Computed values

ωB97M-V//ωB97X-D3(BJ) predicts that gaseous Se(NMe2) (name: (dimethylamido)selenium) (remark: not checked against measurements) has a vertical IE of 7.81 eV, an AIE of 7.75 eV, an EA_vert of 0.85 eV, an adiabatic electron affinity of 1.40 eV and a VDE of the anion of 1.73 eV.
B2GP-PLYP-D3(BJ)//ωB97X-D3(BJ) predicts that gaseous Si(NMe2)(OEt) (name: (dimethylamido)(ethoxo)silicon) (remark: not checked against measurements) has a vertical IE of 8.42 eV and an AIE of 7.83 eV.
PBE0-D3(BJ)//ωB97X-D3(BJ) predicts that gaseous Ru(OH)3 (name: trihydroxoruthenium) (remark: not checked against measurements) has a vertical IE of 8.68 eV, an AIE of 8.39 eV and an EA_vert of 1.07 eV.
ωB97M-V//ωB97X-D3(BJ) gives gaseous PO2Br (name: bromodioxophosphorus) (remark: not checked against measurements) a vertical IE of 11.98 eV, an AIE of 11.77 eV, an EA_vert of 0.79 eV, an adiabatic electron affinity of 2.24 eV and a VDE of the anion of 3.52 eV.
r2SCAN-D4//ωB97X-D3(BJ) predicts that gaseous NbF5(C2H4) (name: (ethylene)pentafluoroniobium) (remark: not checked against measurements) has a vertical IE of 11.41 eV, an EA_vert of 0.92 eV, an adiabatic electron affinity of 2.03 eV and a VDE of the anion of 2.78 eV.
CCSD(T)//ωB97X-D3(BJ) predicts that gaseous InBr2 (name: indium dibromide) (remark: not checked against measurements) has a vertical IE of 8.66 eV, an AIE of 7.81 eV, an EA_vert of 2.77 eV, an adiabatic electron affinity of 3.37 eV and a VDE of the anion of 3.74 eV.
CCSD(T)//ωB97X-D3(BJ) gives gaseous OsMe (name: methylosmium) (remark: not checked against measurements) a vertical IE of 7.78 eV, an AIE of 7.82 eV and an EA_vert of 1.10 eV.
r2SCAN-D4//ωB97X-D3(BJ) gives gaseous SnO (name: tin monoxide) (remark: not checked against measurements) a vertical IE of 10.02 eV, an AIE of 9.59 eV, an EA_vert of 0.67 eV, an adiabatic electron affinity of 0.77 eV and a VDE of the anion of 0.77 eV.
r2SCAN-D4//ωB97X-D3(BJ) predicts that gaseous AgCl(C2H4) (name: chloro(ethylene)silver) (remark: not checked against measurements) has a vertical IE of 9.45 eV, an AIE of 9.45 eV, an EA_vert of 0.22 eV, an adiabatic electron affinity of 0.84 eV and a VDE of the anion of 1.66 eV.
r2SCAN-D4//ωB97X-D3(BJ) gives gaseous CHFCl2 (name: dichlorofluoromethane) (remark: this method's mean absolute error is over its lab check's limit) a vertical IE of 11.39 eV.
B2GP-PLYP-D3(BJ)//ωB97X-D3(BJ) predicts that gaseous GaMeCl2 (name: dichloro(methyl)gallium) has a vertical IE of 11.04 eV.
B2GP-PLYP-D3(BJ)//ωB97X-D3(BJ) predicts that gaseous SbMe (name: methylantimony) (remark: not checked against measurements) has a vertical IE of 7.96 eV, an AIE of 7.90 eV, an EA_vert of 0.85 eV, an adiabatic electron affinity of 0.93 eV and a VDE of the anion of 0.91 eV.